Calculated properties

Within DFT (r2SCAN), CuY$_{2}$S (#63) is found to have a bulk modulus of 85 GPa.
Ag$_{3}$Rb$_{3}$Sb$_{2}$ (#166) was studied in r²SCAN+rVV10, where its bulk modulus equals 22 GPa.